Formula & System & Functional & Remark & Ionization potential (IP) [eV] \\
\hline
Sc$_{4}$Se$_{3}$Te$_{3}$ & atomically thin sheet & DFT (r2SCAN) & - & 5.74 \\
MoSe2 & sheet, -1% biaxial strain in its plane & r2SCAN+rVV10 & - & 5.49 \\
TiSnS$_{4}$ (titanium tin sulfide) & atomically thin sheet, +3% uniaxial strain along the shortest lattice vector & DFT (PBE) & - & 6.48 \\
Sn$_{4}$S$_{5}$Se$_{3}$ & atomically thin sheet & DFT (PBEsol) & doubtful & 6.11 \\
ZrSnS$_{4}$ (zirconium tin sulfide) & atomically thin sheet & MS2 & - & 6.85 \\
BiSbTe$_{3}$ & atomically thin sheet, biaxially strained in plane by +1% & PBEsol+D3(BJ) & - & 5.06 \\
aluminum oxide chloride & atomically thin sheet, lattice fixed to that of FeOCl & DFT (PBE) & - & 7.98 \\
Zr$_{2}$TeS$_{2}$Se & atomically thin sheet, lattice fixed to that of Sn$_{2}$TeS$_{2}$Se & hybrid DFT (HSE06) & doubtful: the step to a band edge, which was taken from another method's bands, may not hold here & 5.37 \\
MgZnCl$_{4}$ (magnesium zinc chloride) & atomically thin sheet & hybrid DFT (HSE06) & - & 8.84 \\
In2SeS & sheet & DFT (r2SCAN) & doubtful & 6.48 \\
In$_{6}$TeSe$_{3}$S$_{2}$ & atomically thin sheet & DFT (PBEsol) & doubtful & 6.13 \\
GeBi$_{2}$Te$_{4}$ & atomically thin sheet & HSE06@PBE & - & 5.33 \\
WS2 & sheet, +2% uniaxial strain in its plane, at right angles to a shortest lattice vector & DFT (r2SCAN) & - & 5.86 \\
CdF2 & sheet & HSEsol & - & 10.40 \\
MoTe$_{4}$Br & atomically thin sheet, uniaxial strain of -1% in the sheet plane, transverse to the shortest primitive vector & DFT (PBE) & - & 5.04 \\
MoSSe & atomically thin sheet, biaxially strained in plane by +2% & optB86b-vdW & - & 5.77 \\
CdBi2Se4 & sheet, on the lattice of PbBi2Se4 & PBE+SOC & - & 5.74 \\
Bi$_{3}$SbS$_{6}$ & atomically thin sheet & HSE06+D3(BJ) & doubtful & 6.45 \\
W$_{2}$MoS$_{3}$Se$_{3}$ & atomically thin sheet & DFT (PBEsol) & doubtful & 5.37 \\
gallium monotelluride & atomically thin sheet, lattice fixed to that of GaSe & PBEsol+D3 & - & 4.24 \\
Sn2SiGeSe8 & sheet, +4.8% biaxial strain in its plane & r2SCAN+rVV10 & - & 6.47 \\
WMoS$_{2}$Se$_{2}$ & atomically thin sheet, biaxially strained in plane by +2.25% & optB86b-vdW & - & 5.64 \\
MgPbO2 & sheet, +3% biaxial strain in its plane & PBE+D3 & doubtful & 4.41 \\
vanadium(IV) sulfide & atomically thin sheet, lattice fixed to that of NbS$_{2}$ & DFT (r2SCAN) & - & 6.33 \\
gallium monoselenide & atomically thin sheet, biaxially strained in plane by +0.8% & DFT (PBEsol) & - & 5.84 \\
AuBr & sheet & hybrid DFT (HSE06) & - & 6.22 \\
GeSb$_{2}$S$_{4}$ & atomically thin sheet & rev-vdW-DF2 & doubtful & 6.19 \\
ZrSn$_{3}$S$_{8}$ (zirconium tin sulfide) & atomically thin sheet, biaxially strained in plane by +2.4% & hybrid DFT (HSE06) & - & 7.43 \\
CrBr3 & sheet, +1% biaxial strain in its plane & WC & - & 6.42 \\
Hf$_{3}$S$_{4}$Se$_{2}$ & atomically thin sheet, biaxially strained in plane by -1.5% & DFT (PBEsol) & - & 5.84 \\
Sn$_{2}$PtS$_{4}$Se$_{2}$ & atomically thin sheet, biaxially strained in plane by -0.8% & DFT (PBEsol) & - & 6.09 \\
InGaSe$_{2}$ (indium gallium selenide) & atomically thin sheet & DFT (PBE) & doubtful & 5.84 \\